According to HSE06-D3(BJ) on r2SCAN+rVV10 geometries, a CdCl₂ layer stacked antiparallel on HfSe₂ in the stacking midway between AbC AcB and AbC BaC (sites labeled bottom to top, uppercase for anions and lowercase for cations, strained to the same lattice parameter) (remark: not checked against measurements) has an electrostatic potential step (vacuum above minus below) of 45.3 mV. According to optB86b-vdW, a bilayer of H-MoSeTe (Se-Mo-Te from the bottom) in AbA CaC stacking (stacking notation starts at the bottom, capitals mark anions) (remark: not checked against measurements) has an electrostatic potential step (vacuum above minus below) of 1330.4 mV, an interlayer shear mode of rigid layers of 15.3 cm-1 and an interlayer breathing mode of rigid layers of 26.9 cm-1. At the HSE06-D3(BJ) on r2SCAN+rVV10 geometries level, a bilayer of GaSe-type GaInS2 (S-In-Ga-S from the bottom) on GaSe in AbbA CbbC stacking (sites labeled bottom to top, uppercase for anions and lowercase for cations, strained to the same lattice parameter) (remark: not checked against measurements) shows an electrostatic potential step (vacuum above minus below) of 377.4 mV. At the optB86b-vdW level, a bilayer of BiTeI (Te-Bi-I from the bottom) in AbC CbA stacking (stacking notation starts at the bottom, capitals mark anions) (remark: not checked against measurements) shows an electrostatic potential step (vacuum above minus below) of -718.0 mV. According to HSE06-D3(BJ) on r2SCAN+rVV10 geometries, the AbC CbA-stacked ZrSSe/HfSe₂ heterobilayer with ZrSSe on top, ordered S-Zr-Se from the bottom (sites labeled bottom to top, uppercase for anions and lowercase for cations, strained to the same lattice parameter) (remark: not checked against measurements) has an electrostatic potential step (vacuum above minus below) of -87.3 mV. At the HSE06-D3(BJ) on r2SCAN+rVV10 geometries level, an antiparallel bilayer of GaSe-type AlSe on ZrS2 in AbC AccA stacking (sites lettered from the bottom, anions in capitals, strained to a common lattice) (remark: not checked against measurements) shows an electrostatic potential step (vacuum above minus below) of 31.7 mV. According to optB86b-vdW, a bilayer of GaSe-type GaInSe2 (Se-Ga-In-Se from the bottom) in AbbA AccA stacking (stacking notation starts at the bottom, capitals mark anions) (remark: not checked against measurements) has an electrostatic potential step (vacuum above minus below) of -356.8 mV. According to HSE06-D3(BJ) on r2SCAN+rVV10 geometries, a bilayer of WSiGeN4 (N-Si-N-W-N-Ge-N from the bottom) on WSi2N4 midway between AbBcBbA BcCaCcB and AbBcBbA CaAbAaC stacking (sites labeled bottom to top, uppercase for anions and lowercase for cations, strained to the same lattice parameter) (remark: not checked against measurements) has an electrostatic potential step (vacuum above minus below) of -558.5 mV. According to rev-vdW-DF2, a parallel bilayer of H-WTe2 on PtS2 midway between AbC AbA and AbC BcB stacking (sites labeled bottom to top, uppercase for anions and lowercase for cations, strained to the same lattice parameter) (remark: not checked against measurements) has an electrostatic potential step (vacuum above minus below) of 357.0 mV. At the HSE06-D3(BJ) on r2SCAN+rVV10 geometries level, an antiparallel bilayer of CdI2-type ZnCl2 on PtS2 midway between AbC AcB and AbC BaC stacking (sites labeled bottom to top, uppercase for anions and lowercase for cations, strained to the same lattice parameter) (remark: not checked against measurements) shows an electrostatic potential step (vacuum above minus below) of 106.3 mV. At the optB86b-vdW level, an antiparallel bilayer of H-WTe2 on SnS2 in AbC CbC stacking (sites labeled bottom to top, uppercase for anions and lowercase for cations, strained to the same lattice parameter) (remark: not checked against measurements; rough, as the gap is nearly or fully closed) shows an electrostatic potential step (vacuum above minus below) of 382.6 mV. According to rev-vdW-DF2, PtS₂ under PtSSe (Se-Pt-S from the bottom), AbC CaB-stacked bilayer (sites labeled bottom to top, uppercase for anions and lowercase for cations, strained to the same lattice parameter) (remark: not checked against measurements) has an electrostatic potential step (vacuum above minus below) of -610.1 mV. At the HSE06-D3(BJ) on r2SCAN+rVV10 geometries level, an antiparallel-stacked bilayer of ZnBr₂ in the CdI₂ structure on GaSe, AbbA AcB configuration (sites labeled bottom to top, uppercase for anions and lowercase for cations, strained to the same lattice parameter) (remark: not checked against measurements) shows an electrostatic potential step (vacuum above minus below) of 27.7 mV. At the HSE06-D3(BJ) on r2SCAN+rVV10 geometries level, an antiparallel bilayer of GaSe-type AlSe on GaSe in AbbA BaaB stacking (sites lettered from the bottom, anions in capitals, strained to a common lattice) (remark: not checked against measurements) shows an electrostatic potential step (vacuum above minus below) of 17.7 mV. At the HSE06-D3(BJ) on r2SCAN+rVV10 geometries level, a 5-layer MoSe₂ slab with the stacking sequence AbA-BcB-AbA-CaC-AbA (stacking notation starts at the bottom, capitals mark anions) (remark: not checked against measurements) shows an electrostatic potential step (vacuum above minus below) of 1.3 mV and an out-of-plane 2D polarization (positive upward) of 0.012 pC/m. According to optB86b-vdW, ZrS₂ under PtSSe (S-Pt-Se from the bottom), AbC CaB-stacked bilayer (sites labeled bottom to top, uppercase for anions and lowercase for cations, strained to the same lattice parameter) (remark: not checked against measurements) has an electrostatic potential step (vacuum above minus below) of 835.7 mV. At the HSE06-D3(BJ) on r2SCAN+rVV10 geometries level, a bilayer of GaSe-type GaInS2 (S-In-Ga-S from the bottom) on PtSe2 in AbC CbbC stacking (sites labeled bottom to top, uppercase for anions and lowercase for cations, strained to the same lattice parameter) (remark: not checked against measurements) shows an electrostatic potential step (vacuum above minus below) of 443.1 mV. At the HSE06-D3(BJ) on r2SCAN+rVV10 geometries level, monolayer SnSSe on monolayer GaSe, S-Sn-Se from the bottom, in AbbA BaC stacking (sites labeled bottom to top, uppercase for anions and lowercase for cations, strained to the same lattice parameter) (remark: not checked against measurements) shows an electrostatic potential step (vacuum above minus below) of 260.7 mV. At the HSE06-D3(BJ) on r2SCAN+rVV10 geometries level, a bilayer of HfSSe (Se-Hf-S from the bottom) on GaSe midway between AbbA BcA and AbbA CaB stacking (sites labeled bottom to top, uppercase for anions and lowercase for cations, strained to the same lattice parameter) (remark: not checked against measurements) shows an electrostatic potential step (vacuum above minus below) of 45.7 mV. According to HSE06-D3(BJ) on r2SCAN+rVV10 geometries, an antiparallel bilayer of CdCl2 on GaSe midway between AbbA BaC and AbbA CbA stacking (sites lettered from the bottom, anions in capitals, strained to a common lattice) (remark: not checked against measurements) has an electrostatic potential step (vacuum above minus below) of 53.7 mV. According to rev-vdW-DF2, the AbC CbA-stacked ZrSSe/PtSe₂ heterobilayer with ZrSSe on top, ordered S-Zr-Se from the bottom (sites labeled bottom to top, uppercase for anions and lowercase for cations, strained to the same lattice parameter) (remark: not checked against measurements) has an electrostatic potential step (vacuum above minus below) of -256.5 mV. According to rev-vdW-DF2, an antiparallel bilayer of GaSe-type InS on SnSe2 in AbC CbbC stacking (sites labeled bottom to top, uppercase for anions and lowercase for cations, strained to the same lattice parameter) (remark: not checked against measurements) has an electrostatic potential step (vacuum above minus below) of 27.8 mV. At the HSE06-D3(BJ) on r2SCAN+rVV10 geometries level, a 6-layer stack of WSe₂ in AbA BcB CaC AbA CaC AbA stacking (stacking notation starts at the bottom, capitals mark anions) (remark: not checked against measurements) shows an electrostatic potential step (vacuum above minus below) of -136.7 mV and an out-of-plane 2D polarization (positive upward) of -1.21 pC/m. According to optB86b-vdW, SnSe₂ under SnSSe (S-Sn-Se from the bottom), AbC BaC-stacked bilayer (sites labeled bottom to top, uppercase for anions and lowercase for cations, strained to the same lattice parameter) (remark: not checked against measurements) has an electrostatic potential step (vacuum above minus below) of 157.0 mV, an interlayer shear mode of rigid layers of 19.7 cm-1 and an interlayer breathing mode of rigid layers of 27.6 cm-1.